Relaxed structures from a DFT study of a free-standing (-201) film of 6 cation layers cut from β (C2/m) Ga2O3; indexed on a 12.2 × 3.0 × 5.8 Å cell, 2×1 cell, with 1 × (3 O replaced by 2 N) on each face per 45 Å² cell

They can include metastable forms, forms that only their symmetry keeps from distorting, and reference structures, such as a clean host or a free molecule. Many lattices were held, and may come from another functional. Learned potentials proposed many of the starting structures, and made any amorphous part.

A film (24 Ga, 4 N and 30 O atoms), relaxed in r2SCAN+rVV10:
58
Lattice="6.0842 0 0 1.521 7.3714 0 0 0 26.7" pbc="T T F"
N 6.106 6.153 7.007
Ga 4.646 5.095 7.057
O 3.055 5.932 7.172
O 4.591 3.361 7.538
Ga 1.454 5.158 7.521
O 2.794 0.902 7.644
O 1.457 3.347 7.756
Ga 3.079 2.552 8.539
Ga 5.851 7.351 8.486
Ga 3.138 7.293 8.705
Ga 6.046 2.711 8.788
O 1.556 6.4 9.296
N 4.636 1.603 9.482
O 1.393 1.59 9.715
O 4.548 6.556 9.716
O 3.047 4.078 9.868
O 6.093 4.191 9.948
Ga 4.532 4.93 10.539
Ga 1.568 4.976 10.519
Ga 4.578 1.457 11.378
Ga 1.508 1.519 11.565
O 3.074 2.328 12.094
O 6.05 2.351 12.139
O 6.108 7.17 12.235
O 1.545 4.792 12.346
O 3.033 7.191 12.297
O 4.549 4.787 12.38
Ga 1.512 6.564 13.338
Ga 4.587 6.568 13.305
Ga 3.054 3.803 13.363
Ga 6.064 3.799 13.396
O 6.101 5.58 14.321
O 1.533 3.176 14.404
O 3.022 5.575 14.355
O 4.542 3.197 14.465
O 3.078 0.644 14.562
O 6.054 0.668 14.607
Ga 1.536 1.477 15.135
Ga 4.55 1.538 15.323
Ga 2.998 5.391 16.181
Ga 6.118 5.436 16.162
O 4.557 6.175 16.752
O 1.519 6.288 16.833
O 1.652 1.405 16.986
O 6.102 3.81 16.985
N 4.492 1.393 17.218
O 3.009 3.967 17.405
Ga 3.083 0.284 17.913
Ga 1.428 3.074 17.997
Ga 6.05 0.443 18.161
Ga 4.799 3.015 18.215
O 3.109 7.02 18.944
O 6.335 2.093 19.057
Ga 3.112 5.209 19.179
O 6.059 7.006 19.163
O 1.511 4.434 19.529
Ga 6.004 5.272 19.644
N 4.544 4.214 19.693

A film (24 Ga, 4 N and 30 O atoms), relaxed in r2SCAN+rVV10:
58
Lattice="6.0842 0 0 1.521 7.3714 0 0 0 26.7" pbc="T T F"
Ga 1.597 5.103 7.045
N 3.058 6.162 6.991
O 6.09 5.94 7.16
O 1.543 3.37 7.531
Ga 4.489 5.165 7.505
O 5.829 0.91 7.63
O 4.492 3.355 7.745
Ga 6.113 2.56 8.527
Ga 2.803 7.358 8.472
Ga 6.174 7.302 8.694
Ga 2.999 2.718 8.782
O 4.592 6.408 9.284
N 1.586 1.608 9.472
O 4.433 1.601 9.705
O 1.502 6.56 9.697
O 6.083 4.082 9.862
O 3.047 4.201 9.938
Ga 1.484 4.939 10.528
Ga 4.607 4.983 10.506
Ga 1.521 1.463 11.366
Ga 4.544 1.525 11.559
O 6.108 2.336 12.098
O 2.996 2.356 12.116
O 3.041 7.183 12.25
O 4.571 4.804 12.339
O 6.065 7.185 12.25
O 1.503 4.788 12.363
Ga 1.514 6.578 13.302
Ga 4.552 6.567 13.318
Ga 3.025 3.814 13.356
Ga 6.086 3.81 13.374
O 3.028 5.572 14.337
O 6.088 5.606 14.318
O 4.548 3.18 14.395
O 1.522 3.219 14.451
O 3.02 0.66 14.554
O 6.068 0.672 14.58
Ga 1.511 1.525 15.182
Ga 4.532 1.513 15.244
Ga 3.014 5.374 16.171
Ga 6.139 5.474 16.154
O 4.558 6.187 16.736
O 1.554 6.294 16.83
O 6.139 3.852 16.988
N 4.475 1.372 17.12
O 1.611 1.466 17.052
O 3.064 3.951 17.396
Ga 3.072 0.305 17.882
Ga 4.744 3.054 18.015
Ga 6.027 0.487 18.133
Ga 1.392 3.12 18.167
O 3.118 7.083 18.956
O 6.11 2.135 19.05
O 6.033 7.02 19.121
Ga 3.051 5.279 19.205
O 4.628 4.404 19.482
Ga 6.203 5.301 19.619
N 1.612 4.306 19.709
